DFT results

r2SCAN gives interfacial P in the Rh(111)/Ti-TiN(111) coincidence interface (Ti-terminated TiN) (most stable site, one solute atom per 1.00 nm², matched at 16:13 surface cells, rotated by 13.9°, TiN strained by -0.4% and -0.4%) (remark: an idealized interface, with no sites tried inside the TiN) a minimum P-Rh distance from the solute of 2.34 Å, a minimum P-Ti distance from the solute of 2.47 Å, a P solute charge from Bader analysis of -0.30 e and a Voronoi cell volume of the P solute of 12.8 Å^3.
r2SCAN gives P substituting for Rh at the Σ5 (310)[001] symmetric tilt grain boundary in CsCl-type RhAl (most stable site, one solute atom per 0.84 nm²) a minimum P-Rh distance from the solute of 2.23 Å, a minimum P-Al distance from the solute of 2.34 Å and a Voronoi cell volume of the P solute of 13.0 Å^3.
r2SCAN predicts that interfacial P in the Rh(111)/Al2O3(0001) coincidence interface (alpha polymorph of Al2O3, Al-terminated) (most stable site, one solute atom per 0.75 nm², matched at 3:1 surface cells, rotated by 30°, Al2O3 strained by -2.2% and -2.2%) (remark: an idealized interface, with no sites tried inside the Al2O3; the host has moments that may be an artifact) has a minimum P-Rh distance from the solute of 2.33 Å, a minimum P-O distance from the solute of 2.87 Å, a minimum P-Al distance from the solute of 2.88 Å, a P solute charge from Bader analysis of -0.05 e and a Voronoi cell volume of the P solute of 13.0 Å^3.
r2SCAN gives fcc Rh Σ9 (221)[1-10] symmetrical tilt grain boundary with P impurity (most stable site, one solute atom per 0.87 nm²) a minimum P-Rh distance from the solute of 2.19 Å, a P solute charge from Bader analysis of 0.19 e and a Voronoi cell volume of the P solute of 11.1 Å^3.